Calculated properties

[r2SCAN] Eu3Ni4Ga4 [I-43m, no. 217]: bulk modulus B_0 = 86 GPa